When the vacancy–Ga complex (V_{In}–Ga_{Zn}) in InGaZnO4 (P2/m, no. 10) (cation-ordered structure, In site coordinated by 6 O, average distance 2.19 Å, total magnetic moment 2 μB for q = +2 and 1 μB for q = +1) is calculated with HISS (remark: the same atoms are lower as another defect; such values missed their lab check), the relaxation energy (charge +2, from the geometry of charge +1) is 1.26 eV, the Huang Rhys factor (charge +2, from the geometry of charge +1) is 39, the effective phonon energy (charge +2, along the +2/+1 configuration coordinate) is 29 meV, the relaxation energy (charge +1, from the geometry of charge +2) is 1.36 eV, the Huang Rhys factor (charge +1, from the geometry of charge +2) is 37 and the effective phonon energy (charge +1, along the +2/+1 configuration coordinate) is 33 meV.
When an atomic N adsorbate on the (111)-oriented surface of Co (Fm-3m, no. 225) (unreconstructed stepped (332), B-step geometry (close-packed, triangular microfacet), terraces of 11.3 Å, N adsorbed at the step at one per 7.3 Å, bonded Co: 1 on the terrace, 1 at the step edge, 2 at the step foot) is calculated with PBEsol, the magnetic moment of N is 0.1 μB.
We ran HISS on H interstitial near the Ge(001) interface with SiO2 (2.4 Å into the amorphous SiO2 from interface 2, bonded to 1 O at charge +1, bonded to 1 H at charge -1, Fermi level at the VBM of Ge, against H2 molecules) (remark: one site in one model; the defect moves or rebonds away from this site; not checked against measurements) and found that its formation energy (charge 0) is 0.91 eV and its formation energy (charge -1) is 1.03 eV.
When the WSSe/WSSe bilayer (AbA BcB, bottom layer Se-W-S, top layer S-W-Se, both read upward) (under -2% biaxial strain, stacking listed bottom to top, anions in uppercase) is calculated with r²SCAN+rVV10 (remark: not checked against measurements), the valence band maximum relative to the vacuum above (at Γ) is -4.908 eV, the share of the valence band maximum on layer 1 from the bottom is 48 %, the share of the valence band maximum on layer 2 from the bottom is 52 %, the conduction band minimum relative to the vacuum above (at 0.53 of the way from Γ to K) is -3.502 eV, the share of the conduction band minimum on layer 1 from the bottom is 60 % and the share of the conduction band minimum on layer 2 from the bottom is 40 %.
We ran HISS on the vacancy–Si complex (V_{O}–Si_{Zn}) in wurtzite ZnO (P63mc, no. 186) (μ_tot(q = +3) = 1 μB, μ_tot(q = +2) = 0 μB) (remark: one charge is never the lowest (negative U); the pair isn't bound at some charges; this method missed its lab check) and found that its transition level above valence band (+3/+2) is 1.85 eV and its transition level below conduction band (+3/+2) is 1.61 eV.
We ran HSE06 on the Mg–Ga complex (Mg_{Al}–Ga_{Al}) in corundum (Al2O3) (charge +2, spin 3/2, about C1 symmetry, nucleus: Mg with 6 O at 1.89 to 2.22 Å, part of the defect, 3.25 Å from the atom with the most spin) (remark: the isotropic part lacks core polarization) and found that its isotropic ²⁵Mg hyperfine coupling a is 0.04 MHz and its axial ²⁵Mg hyperfine coupling b (A∥ = a + 2b) is -0.07 MHz.
We ran ωB97M-V/SMD//B3LYP-D4 on the breaking of the silicon-silicon bond in SiH(SiH3)2-SiH3 (a molecular model of silicon) by the HF2⁻ ion in water (associative pathway, 2 additional explicit waters, etchant concentration 1 mol/L) (remark: this method missed its lab check) and found that its gas-phase electronic part of the Gibbs energy barrier at 25 °C is 42.6 kJ/mol, its continuum solvation part of the Gibbs energy barrier at 25 °C is 28.8 kJ/mol, its zero-point part of the Gibbs energy barrier at 25 °C is -9.9 kJ/mol, its thermal enthalpy part of the Gibbs energy barrier at 25 °C is 6.4 kJ/mol and its entropic (-TΔS) part of the Gibbs energy barrier at 25 °C is 35.2 kJ/mol.
When the etch reaction MnCl2(s) + HBr(g) → MnClBr(g) + HCl(g) of crystalline MnCl2 (R-3m) is calculated with rev-vdW-DF2//r²SCAN+rVV10 (remark: only r2SCAN+rVV10 has a lab check's verdict), the overall reaction energy per atom removed is 1.81 eV.
We ran B2GP-PLYP-D3(BJ)//ωB97X-D3(BJ) on the gas-phase dissociative electron attachment e⁻ + MgCp(iPr) → Mg(iPr)⁻ + Cp (remark: not checked against measurements) and found that its thermochemical threshold energy at 0 K is 2.76 eV.
When SiH2(NEt2)2 adsorbed on bare Ta(110) (molecular adsorption, coverage 0.81 nm⁻²) is calculated with r²SCAN+rVV10 (remark: at best metastable, as a reacted form is lower in r2SCAN+rVV10), the deformation energy of the surface is 0.61 eV, the deformation energy of the adsorbate is 2.16 eV, the interaction energy of the deformed adsorbate and surface is -6.19 eV and the nonlocal dispersion term of the adsorption energy is -0.97 eV.
When the Zn–Te complex (Zn_{Ga}–Te_{As}) in zinc-blende GaAs (F-43m, no. 216) (defect charge of 0) is calculated with r²SCAN (remark: such values missed their lab check, which had only other elements; one k-point can split like atoms by about 0.3 eV), the initial-state Ga 2p binding-energy shift from the perfect crystal (mean over 3 atoms 3.4 Å from the defect's centre) is 0.21 eV, the initial-state Ga 2p binding-energy shift from the perfect crystal (mean over 5 atoms 4.2 Å from the defect's centre) is -0.06 eV and the initial-state Ga 2p binding-energy shift from the perfect crystal (mean over 3 atoms 5.0 Å from the defect's centre) is -0.12 eV.
We ran DD-r²SCAN on interstitial P in zinc-blende GaP (F-43m) (net spin 0 μB at charge +1 and 1 μB at charge 0, in a metastable form at charge +1) (remark: such barriers missed their lab check, and real ones can be far lower) and found that its classical capture barrier from the configuration-coordinate curves (hole capture at charge 0) is 0.05 eV and its Marcus capture barrier (hole capture at charge 0) is 0.03 eV.
We ran BEEF-vdW on rev-vdW-DF2 geometries on an ordered monolayer of the phosphonic acid C10H6F17O3P (R-PO(OH)2 → RPO3H* + ½ H2, R = 1H,1H,2H,2H-perfluorodecyl) on bare Ni(111) (3.21 molecules per nm², 1 per cell) (remark: not checked against measurements; uncertain by about 0.2 μB) and found that its change in the ferromagnetic slab's spin moment on coating is 0.2 μB per molecule.
We ran HSE06 on the Li–Li complex (Li_{i}–Li_{Ga}) in wurtzite GaN (charge +1, spin 1, about Cs symmetry, nucleus: Li with 3 N at 1.96 to 2.04 Å, 1 Li at 2.09 Å and 4 Ga at 2.43 to 2.63 Å, part of the defect, 1.96 Å from the atom with the most spin) and found that its net p spin on the atom (in its PAW sphere) is 0.004 electrons.
We ran r²SCAN on an O atom (bonded to 3 In and 1 Ga; 3.45 Å from the defect) at an O vacancy (charge +2; the missing O was bonded to 1 In, 2 Ga and 1 Zn; nearest metals Zn at 2.4 Å, Ga at 2.5 Å, In at 2.8 Å, Ga at 2.9 Å and Ga at 3.5 Å) in amorphous In-Ga-Zn oxide (In:Ga:Zn = 3:2:1) (remark: not checked against measurements; a learned potential made the glass; without the cell's charged background, about 0.2 eV higher per unit of positive charge; with the core hole its sign may differ) and found that its initial-state O 1s binding-energy shift (relative to its element's mean in the defect-free film) is 0.18 eV and its initial-state O 1s binding-energy shift (relative to the same atom without the defect) is -0.03 eV.
We ran HSE06 on the O–vacancy complex (O_{i}–V_{Si}) in 4H-SiC (at the h site of Si, total magnetic moment 0 μ_B for q = 0 and 1 μ_B for q = -1) (remark: the same atoms are lower as another defect; the spin is unsure; may be a broken-symmetry spin state; such values missed their lab check) and found that its relaxation energy (charge 0, from the geometry of charge -1) is 0.57 eV, its Huang Rhys factor (charge 0, from the geometry of charge -1) is 12, its effective phonon energy (charge 0, along the 0/-1 configuration coordinate) is 43 meV, its relaxation energy (charge -1, from the geometry of charge 0) is 0.38 eV, its Huang Rhys factor (charge -1, from the geometry of charge 0) is 8.3 and its effective phonon energy (charge -1, along the 0/-1 configuration coordinate) is 38 meV.
When Na incorporated on the Ga sublattice in ordered Ga0.25Al0.75P (P-43m, no. 215) (atomically ordered alloy) is calculated with DD-RSH-CAM, the highest stable charge is 1 e and the lowest stable charge is -2 e.
When the N_O defect in a-In-Zn-O (In/Zn = 1/5) (at an O position whose bonds measured 2.08 and 2.08 Å to Zn and 2.20 and 2.31 Å to In before the defect was created) is calculated with HSE06 (remark: a learned potential made the glass; not checked against measurements, and a related check on crystals missed; a single hole may be bound too weakly; one site in one model; includes a lasting rearrangement of the glass), the effective correlation energy U is -0.49 eV.
We ran rev-vdW-DF2 on the reaction Si(CH3)3(OCH(CH2N(CH3)2)(CH3))* → dmap* + Si(CH3)3* on Cu(111) (dmap: 1-dimethylamino-2-propoxide) (remark: not checked against measurements) and found that its reaction energy (each species adsorbed separately) is 0.35 eV.
When the recoil ejection of TiCl2 from the surface of TiN(100) with 3 Cl substituted for each N at 2.8 per nm², from the bare surface (11.29 eV outward normal kick, whole TiCl2 moiety with shared ligands, anchored by 3 Ti-N and 5 Cl-Ti bonds, Ti 2.69 Å below the highest atom, 0.71 nm² cell, 0 K, 1 trajectory) is calculated with r²SCAN molecular dynamics, the rise of the TiCl2 (at 133.52 fs) is 3.54 Å, the rise of the TiCl2 (at 161.01 fs) is 4.04 Å, the rise of the TiCl2 (at 191.89 fs) is 4.53 Å, the rise of the TiCl2 (at 227.66 fs) is 5.03 Å, the rise of the TiCl2 (at 269.77 fs) is 5.53 Å and the rise of the TiCl2 (at 320.02 fs) is 6.02 Å.
When MoF6 adsorbed on Si0.5Ge0.5(100) with OH on the Si and H on the Ge of each dimer, on alternate sides of the row (molecular adsorption, coverage 0.82 nm⁻²) is calculated with r²SCAN+rVV10 (remark: the gap nearly closes, so it's sensitive to the cell and method; one random arrangement of the alloy; at best metastable, as a reacted form is lower in r2SCAN+rVV10), the shortest hydrogen bond (O-H···F, from the surface's H to the acceptor) is 1.75 Å and the largest change in Mo-F bond length on adsorption is 0.101 Å.
When an As atom (bonded to 1 Al at 2.41 Å, 2 Ga at 2.51 to 2.52 Å and 1 As at 2.51 Å; 2.5 Å from the defect's centre; 1.1 Å into the GaAs from the interface) at an As dangling bond (backed by two Ga) (charge +1; 0.8 Å into the GaAs from the interface) in a stack of Al2O3 on As-terminated GaAs(001) is calculated with HSE06 (remark: one small model of the interface), the intrinsic-atomic-orbital (IAO) charge of As (ground state) is -0.08 e.
We ran r²SCAN+rVV10 on the etch step (*Ge)2(*GeH)Ge• + CCl4(g) → (*Ge)2(*GeH)GeCl + CCl3(g) (the dangling bond taking Cl from CCl4) on Ge(100)-(2×1), with one H on each dimer atom (1.28 nm² cell) (remark: its k-points omit Γ, so the gap may be too wide) and found that its lowest unoccupied level of the slab (after the step, with any gaseous product gone, relative to vacuum) is -3.83 eV.
We ran r²SCAN with half a core hole on an O atom (neighbours In at 2.00 Å (which has 4 O), In at 2.13 Å (6 O), In at 2.14 Å (6 O); 2.74 Å from the defect) at an O vacancy (charge +2; the missing O was bonded to 4 In; nearest metals In at 2.3 Å, In at 2.5 Å, In at 2.5 Å, In at 2.7 Å and In at 3.7 Å) in In2O3 (amorphous) (1 eV broadening applied, energy calibrant: measured ZnO peak) (remark: not checked against measurements; a learned potential made the glass) and found that its peak cross-section of the O K-edge absorption (1st of 6 peaks) is 0.97 Mb, its peak cross-section of the O K-edge absorption (2nd of 6 peaks) is 1.02 Mb, its peak cross-section of the O K-edge absorption (3rd of 6 peaks) is 0.63 Mb, its peak cross-section of the O K-edge absorption (4th of 6 peaks) is 0.60 Mb, its peak cross-section of the O K-edge absorption (5th of 6 peaks) is 0.54 Mb and its peak cross-section of the O K-edge absorption (6th of 6 peaks) is 0.50 Mb.
When Pb adatom on porous free-standing graphene lacking one six-atom ring, the 6 dangling-bond edge atoms each capped by one F is calculated with rev-vdW-DF2 on r²SCAN+rVV10 geometries (remark: the same calculation in r2SCAN+rVV10 missed its lab check), the energy relative to the free atom (at the transition state for passing through) is 0.09 eV and the energy relative to an adatom on the pristine sheet (at the transition state for passing through) is 0.56 eV.
When an In atom (neighbours O at 2.09, 2.13, 2.14, 2.21, 2.22 and 2.51 Å; nearest metal Zn at 2.89 Å; 5.32 Å from the defect) at an O vacancy holding one H (charge 0; as H on metal; the missing O was bonded to 2 In and 1 Ga; nearest metals Ga at 1.6 Å, In at 1.7 Å, Ga at 3.3 Å, In at 3.4 Å and Zn at 3.5 Å) in amorphous In-Ga-Zn-O (In:Ga:Zn = 2:1:2) is calculated with LAK on r²SCAN geometries (remark: a learned potential made the glass; it may ionize in a larger cell; this form is never the stable one in HSE06), the net s spin on the atom (in its PAW sphere) is 0.003 electrons, the net p spin on the atom (in its PAW sphere) is 0.001 electrons and the net d spin on the atom (in its PAW sphere) is 0.000 electrons.
We ran r²SCAN on HSE06 geometries on Co on Hf's site in HfZrO4 (Pc) (polar orthorhombic phase, Hf and Zr in alternate (001) planes, charge +1, spin 1, about C1 symmetry, nucleus: Co with 6 O at 1.85 to 1.95 Å, part of the defect and with the most spin) (remark: a lower, rearranged state exists; the ground state is unsure) and found that its net spin on the atom (in its Voronoi cell) is 0.972 electrons.
We ran PBEsol ΔSCF on HSE06 geometries on an O atom (bonded to 2 Hf at 2.06 to 2.59 Å and 2 Zr at 2.07 to 2.15 Å; 2.8 Å from the defect's centre; 2.9 Å into the orthorhombic Hf0.5Zr0.5O2 from the interface) at an O vacancy (charge +1; spin moment 1 μB; 4.5 Å into the orthorhombic Hf0.5Zr0.5O2 from the interface) in a stack of orthorhombic Hf0.5Zr0.5O2(100) film on an amorphous SiO2 substrate (remark: atoms' shifts narrowly missed their lab check; one small model of the interface; the alloy is an ordered stand-in; the mean of any spin-split line) and found that its core-level O 1s binding-energy shift (relative to the mean line inside the orthorhombic Hf0.5Zr0.5O2 without the defect) is 0.31 eV.
When a 4-atom Ag cluster on bare RuO2(110) (unreacted with the surface) is calculated with r²SCAN+rVV10 (remark: this method missed its lab check; the slab's magnetism may be an artefact), the energy of the heaped or upright form less the flat-lying form is 0.48 eV.
We ran harmonic transition-state theory on optB88-vdW//rev-vdW-DF2 on SiHCl3* → SiCl3* + H* on Co/Si-terminated CoSi(100) with 0.6 iPr-dad per nm² (1.56 nm² cell, iPr-dad: 1,4-diisopropyl-1,4-diazabutadiene) (remark: the same calculation in rev-vdW-DF2 missed its lab check on clean surfaces' barriers; may be too fast, as any rise to the separated fragments isn't counted) and found that its log10 of the forward rate constant in s⁻¹ (200 °C) is 10.8, its log10 of the forward rate constant in s⁻¹ (300 °C) is 11.2, its log10 of the forward rate constant in s⁻¹ (400 °C) is 11.6 and its log10 of the reaction probability per collision from the gas (300 °C, if the layer doesn't block it) is 0.0.
We ran HSE06 on C_O-H complex near the a-Al2O3/a-InGaZn4O7 interface (z = 1.9 Å into amorphous InGaZn4O7, with z = 0 at interface 1) (remark: one site in one model; a metastable level; the glass itself may hold the carrier; the passivant doesn't stay bonded at the defect; includes a wider rearrangement of the stack; its depth differs with its charge; this method missed its lab check) and found that its transition level above valence band of amorphous InGaZn4O7 (+3/+2) is 2.31 eV.
We ran r²SCAN+rVV10 on a short-circuited Pt(111)/wurtzite AlN(0001)/Pt(111) capacitor (8 cation planes thick, fcc Pt strained to fit the film, abrupt single-domain model, with 1/3 N removed and 1/3 O added for each outermost cation at its top interface, polarized toward the top interface, at the interface that the polarization points toward) (remark: not checked against measurements; an electrode reconstructed) and found that its greatest height of the film's O beyond its outermost cations is -0.80 Å.